BaSrZrSnO6 (space group Pmm2), 2 + 2 superlattice | rigid-ion Morse (force field) | GH: 95.03 GPa | VRH Young's modulus: 239.5 GPa | Poisson's ratio (Hill): 0.260 | polycrystalline longitudinal elastic wave velocity vl: 6.867 km/s | transverse sound velocity vt of the polycrystalline aggregate: 3.909 km/s | θD from elastic constants: 534.5 K
CoNiCu2 (space group P2/m), 1 + 1 superlattice | EAM (force field) | GH: 60.12 GPa | VRH Young's modulus: 157.9 GPa
SiGe (space group Pmma, No. 51), 2 + 2 superlattice | SevenNet-0 (machine-learned potential) | GH: 33.03 GPa | VRH Young's modulus: 85.35 GPa
NbTaSi4 (space group F222, No. 22) | PET-OMAD-S (machine-learned potential) | GH: 120.9 GPa | VRH Young's modulus: 292.8 GPa | largest normal-mode wavenumber at the simulation cell's Brillouin-zone center: 408.2 cm⁻¹
HfVSiGe (space group Pmm2, No. 25) | MACE-MPA-0 (machine-learned potential) (remark: doubtful: it relaxed to a cell whose proportions differ from the given one's by over 8%) | GH: 43.78 GPa | VRH Young's modulus: 116.4 GPa | largest normal-mode wavenumber at the simulation cell's Brillouin-zone center: 297.6 cm⁻¹ | Poisson's ratio (Hill): 0.330 | polycrystalline longitudinal elastic wave velocity vl: 4.555 km/s | transverse sound velocity vt of the polycrystalline aggregate: 2.297 km/s
MgGeAsP (space group I212121), 1 + 1 superlattice | MACE-MPA-0 (machine-learned potential) | GH: 21.76 GPa | VRH Young's modulus: 58.64 GPa | largest normal-mode wavenumber at the simulation cell's Brillouin-zone center: 338.6 cm⁻¹ | Poisson's ratio (Hill): 0.347 | polycrystalline longitudinal elastic wave velocity vl: 5.130 km/s | transverse sound velocity vt of the polycrystalline aggregate: 2.480 km/s
Y2MnNiO6 (space group P-6m2, No. 187), 1 + 1 superlattice | PET-OMat-S (machine-learned potential) | GH: 64.58 GPa | VRH Young's modulus: 168.7 GPa | largest normal-mode wavenumber at the simulation cell's Brillouin-zone center: 716.9 cm⁻¹ | Poisson's ratio (Hill): 0.306 | polycrystalline longitudinal elastic wave velocity vl: 6.753 km/s | transverse sound velocity vt of the polycrystalline aggregate: 3.569 km/s
In2IBr (space group Amm2, No. 38), 1 + 1 superlattice | PET-OMat-S+D3(BJ) (machine-learned potential) | GH: 8.70 GPa | VRH Young's modulus: 22.49 GPa | largest normal-mode wavenumber at the simulation cell's Brillouin-zone center: 95.53 cm⁻¹ | Poisson's ratio (Hill): 0.293 | polycrystalline longitudinal elastic wave velocity vl: 2.354 km/s | transverse sound velocity vt of the polycrystalline aggregate: 1.274 km/s
Al2AsP (space group P3m1, No. 156), 3 + 3 superlattice | GFN1-xTB (tight binding) | GH: 32.46 GPa | VRH Young's modulus: 84.12 GPa | Poisson's ratio (Hill): 0.296 | empirical-model Hv: 4.902 GPa | polycrystalline longitudinal elastic wave velocity vl: 6.021 km/s | transverse sound velocity vt of the polycrystalline aggregate: 3.243 km/s
PtPdSi2 (space group Pmc21, No. 26) | MACE-MPA-0 (machine-learned potential) | GH: 62.73 GPa | VRH Young's modulus: 167.2 GPa | largest normal-mode wavenumber at the simulation cell's Brillouin-zone center: 347.8 cm⁻¹
Fe2Pt4CuNi (space group Pmma, No. 51), 2 + 2 superlattice | MACE-MPA-0 (machine-learned potential) | GH: 84.14 GPa | VRH Young's modulus: 223.3 GPa | Poisson's ratio (Hill): 0.327 | polycrystalline longitudinal elastic wave velocity vl: 4.645 km/s | transverse sound velocity vt of the polycrystalline aggregate: 2.354 km/s | θD from elastic constants: 327.0 K
Zr3Nb3Hg2 (space group R32, No. 155), 1 + 1 superlattice | SevenNet-0 (machine-learned potential) | GH: 27.20 GPa | VRH Young's modulus: 75.22 GPa | largest normal-mode wavenumber at the simulation cell's Brillouin-zone center: 166.3 cm⁻¹ | Poisson's ratio (Hill): 0.383 | polycrystalline longitudinal elastic wave velocity vl: 3.845 km/s | transverse sound velocity vt of the polycrystalline aggregate: 1.675 km/s
MoWGe2Si2 (space group C2/m, No. 12), 2 + 2 superlattice | PET-OMat-S (machine-learned potential) | GH: 137.0 GPa | VRH Young's modulus: 328.2 GPa | Poisson's ratio (Hill): 0.198 | polycrystalline longitudinal elastic wave velocity vl: 6.288 km/s | transverse sound velocity vt of the polycrystalline aggregate: 3.861 km/s | θD from elastic constants: 520.4 K
Cu2MnSnSe2S2 (space group P-421m, No. 113), 2 + 2 superlattice | PET-OMat-S (machine-learned potential) | GH: 21.46 GPa | VRH Young's modulus: 57.42 GPa | Poisson's ratio (Hill): 0.338 | polycrystalline longitudinal elastic wave velocity vl: 4.244 km/s | transverse sound velocity vt of the polycrystalline aggregate: 2.099 km/s | θD from elastic constants: 249.3 K
Cd2Zn2TeSe2S (space group R3m, No. 160), 1 + 1 superlattice | SevenNet-l3i5+D3(BJ) (machine-learned potential) | GH: 14.36 GPa | VRH Young's modulus: 39.45 GPa | elastic stiffness coefficient c11: 73.65 GPa | elastic stiffness coefficient c12: 41.85 GPa | elastic stiffness coefficient c13: 37.23 GPa | elastic stiffness coefficient c33: 89.76 GPa
AlBNAs (space group P-6m2, No. 187) | PET-OMat-S+D3(BJ) (machine-learned potential) | GH: 37.85 GPa | VRH Young's modulus: 98.39 GPa | elastic stiffness coefficient c11: 394.6 GPa | elastic stiffness coefficient c12: 155.5 GPa | elastic stiffness coefficient c13: 11.76 GPa | elastic stiffness coefficient c33: 34.20 GPa
SiGeS4 (space group Pbcm, No. 57), 2 + 2 superlattice | MACE-MPA-0+D3(BJ) (machine-learned potential) | GH: 7.45 GPa | VRH Young's modulus: 19.95 GPa | Poisson's ratio (Hill): 0.339
FeRuCo2Ni2 (space group Pm, No. 6), 1 + 1 superlattice | MACE-MPA-0 (machine-learned potential) | GH: 90.29 GPa | VRH Young's modulus: 233.5 GPa
MgCd3Se2S2 (space group P-42m, No. 111), 2 + 2 superlattice | MACE-MPA-0 (machine-learned potential) | GH: 14.63 GPa | VRH Young's modulus: 39.63 GPa
TaInSeS (space group Pmc21, No. 26), 2 + 2 superlattice | MACE-MPA-0 (machine-learned potential) | GH: 20.77 GPa | VRH Young's modulus: 54.37 GPa | Poisson's ratio (Hill): 0.309 | polycrystalline longitudinal elastic wave velocity vl: 3.205 km/s | transverse sound velocity vt of the polycrystalline aggregate: 1.685 km/s | θD from elastic constants: 197.0 K
MnFeCo6 (space group Pmm2, No. 25), 1 + 1 superlattice | PET-OMat-S (machine-learned potential) | GH: 96.87 GPa | VRH Young's modulus: 204.6 GPa
CoPtNi2Cu2 (space group P3m1, No. 156), 1 + 1 superlattice | PET-OMat-S (machine-learned potential) | GH: 77.74 GPa | VRH Young's modulus: 204.6 GPa | elastic stiffness coefficient c11: 330.5 GPa | elastic stiffness coefficient c12: 133.3 GPa | elastic stiffness coefficient c13: 109.2 GPa | elastic stiffness coefficient c33: 305.5 GPa
K2SnGeSb2 (space group P3m1, No. 156), 2 + 2 superlattice | DFT-r2SCAN | GH: 16.26 GPa | VRH Young's modulus: 40.32 GPa | Poisson's ratio (Hill): 0.240 | polycrystalline longitudinal elastic wave velocity vl: 3.400 km/s | transverse sound velocity vt of the polycrystalline aggregate: 1.988 km/s | θD from elastic constants: 201.6 K
Cu2ScGaO4 (space group P-3m1, No. 164), 1 + 1 superlattice | SevenNet-l3i5 (machine-learned potential) | GH: 47.21 GPa | VRH Young's modulus: 127.8 GPa | largest normal-mode wavenumber at the simulation cell's Brillouin-zone center: 729.7 cm⁻¹ | Poisson's ratio (Hill): 0.353 | polycrystalline longitudinal elastic wave velocity vl: 6.322 km/s | transverse sound velocity vt of the polycrystalline aggregate: 3.010 km/s